TiY₂CaO₆ (space group R3, No. 146), cell parameters taken from CaIn₂TiO₆
functional: DFT-PBEsol
static dielectric constant: 17.1

In₃Cu₃NbTa (space group P4mm, No. 99)
functional: DFT-PBEsol
volume: 16.8 Å³ per atom

AlZnMgCa (space group F4̄3m, No. 216)
functional: OFR2
volume: 20.6 Å³ per atom

Ni₅Mo (space group Cmmm, No. 65), at 2 GPa
functional: DFT-HSE06
lowest optical phonon at the zone centre (negative if imaginary): 163.8 cm⁻¹

InGaNBi (space group Pm, No. 6)
functional: PBEsol+D3(BJ)
remark: doubtful: it includes the strain energy of another functional's geometry
formation energy: 0.03 eV per atom

Al₃Zn₃Cu₃Ni₂Co (space group Cmm2, No. 35)
functional: WC
calculated band gap: 0.00 eV

ReRh2 (space group Immm)
functional: DFT-PBEsol
phonon-limited resistivity at 300 K: 13.3 μΩ cm

ZnMgBa (space group P4/nmm, No. 129)
functional: DFT-PBEsol
shear modulus (Hill average): 8.85 GPa
Young's modulus (Hill average): 23.19 GPa
elastic constant C11: 34.98 GPa
elastic constant C12: 20.33 GPa
elastic constant C13: 17.64 GPa
elastic constant C33: 18.59 GPa

Ga₄Ba₂Te₃Se₅ (space group Pm, No. 6)
functional: DFT-HSE06
density: 4.934 g/cm³
mean distance to the nearest neighbour: 2.607 Å
lattice constant a: 6.497 Å
lattice constant b: 11.73 Å
lattice constant c: 6.579 Å
β of the conventional cell: 116.7 °

AlZnNiLa (space group R3m, No. 160)
functional: r2SCAN+rVV10
formation energy: -0.43 eV per atom

Zn₃CaMgO₅ (space group Imm2, No. 44)
functional: SOGGA
formation energy: -1.89 eV per atom

Ir6Cu3Mg2Zn (space group Cmm2)
functional: DFT-HSE06
volume: 14.1 Å³ per atom